Computed values

According to r2SCAN ΔSCF on r2SCAN+rVV10 geometries, a C atom (in C6H14NSi; bonded to H, N and 2 C; one of 2 alike) of reacted SiH3(NiPr2) (split into C6H14NSi (on Pt) and 3 × H (on Pt)) on adsorbate-free Pt(111) (areal coverage of 0.94 per square nanometer) (remark: not checked against measurements; other products may be lower; a charge-transfer final state, so the main line may lie higher) has a core-level C 1s binding-energy shift (relative to C bonded to H, N and 2 C in gaseous SiH3(NiPr2), after adding the adsorbate-free surface's work function) of 0.06 eV and a final-state (screening) part of the C 1s shift (relative to C bonded to H, N and 2 C in gaseous SiH3(NiPr2), after adding the adsorbate-free surface's work function) of -1.45 eV.
At the r2SCAN+rVV10 on r2SCAN geometries level, brittle cleavage on a (111) plane containing an interstitial hydrogen layer in cubic Cu (Fm-3m, cubic) (2.01 H atoms/nm² (1 per 9 primitive surface cells), charge-neutral supercell, cleaved between atomic layers 2.06 Å apart) (remark: not checked against measurements) shows a change in rigid work of separation per H atom relative to the pure crystal of -0.64 eV, a critical stress σ_c for rigid cleavage, estimated at the r²SCAN peak-stress opening of 23.0 GPa and an estimated change in peak cohesive stress (σ_max − σ_max,pure)/σ_max,pure at the r2SCAN peak-traction opening of -4.4 %.
At the HSE06 at r2SCAN's lattice level, a silicon substitutional on hafnium adjacent to a tantalum substitutional on hafnium in o-HfO2 (Pca21, orthorhombic) (charge +1, C1 symmetry, local vibrational mode: the highest of 3) (remark: its lab check passed, but had no case like this; the structure may be metastable in r2SCAN) shows a ν_harm of 896 1/cm.
According to DD-RSH-CAM, a cadmium substitutional on zirconium in HfZrO4 (hafnium zirconium oxide) (Cmmm, orthorhombic) (remark: this charge state isn't settled) has a shortest Cd–O separation, defect charge +2 of 2.11 Å, a distance of the Cd atom from the lattice site, charge +2 of 0.25 Å, a shortest Cd–O separation, defect charge +1 of 2.08 Å, a distance of the Cd atom from the lattice site, charge +1 of 0.46 Å, a shortest Cd–O separation, defect charge -1 of 2.22 Å and a distance of the Cd atom from the lattice site, charge -1 of 0.12 Å.
According to r2SCAN+rVV10, Ba-Ta co-doped Pbcn ZrO2 (6.25 cat.% Ba, 12.5 cat.% Ta) (0 GPa, Zr26Ta4Ba2O64 quasirandom supercell, single configuration) has an average volume per cation of 36.85 Å³.
At the HSE06 on r2SCAN geometries level, an O atom (bonded to 4 In; 3.11 Å from the defect) at interstitial H (charge -1; as H on metal; nearest metals In at 1.8 Å, In at 1.9 Å, In at 3.0 Å, In at 3.5 Å and Zn at 3.6 Å) in amorphous In-Zn oxide (In:Zn = 5:1) (remark: such values missed their lab check; a learned potential made the glass; usually not the lowest form at this charge) shows a ¹⁷O quadrupole coupling constant (C_Q) of -1.42 MHz.
According to LAK ΔSCF on r2SCAN geometries, a Mo atom (bonded to 1 F at 2.14 Å and 9 Mo at 2.64 to 3.15 Å; bonded to the added F; in the electrode's outer plane) at interstitial F (1.7 Å into the amorphous SiO2 from the electrode's outer plane) in a stack of amorphous SiO2 between Mo(110) electrodes with 1.8 more O per nm² (remark: atoms' shifts narrowly missed their lab check; one small model of the interface; the stack has a lower, rebuilt form) has a Mo 3d5/2 XPS peak position in binding energy (E_F = 0, calibrated to one measured peak) of 228.11 eV and a ΔE_B(Mo 3d) relative to the electrode-interior average without the defect of -0.01 eV.
According to PBEsol on HSE06 geometries, a palladium substitutional on aluminum in wurtzite AlN (P63mc, hexagonal) (charge +1, spin 1, about C3v symmetry, nucleus: Al with 4 N at 1.87 to 1.93 Å, 3.19 Å from the atom with the most spin, mean of 3 alike) (remark: the isotropic part lacks core polarization) has an a_iso(²⁷Al) of 3.77 MHz and a ²⁷Al dipolar hyperfine coupling b (A_∥ = a_iso + 2b) of 0.59 MHz.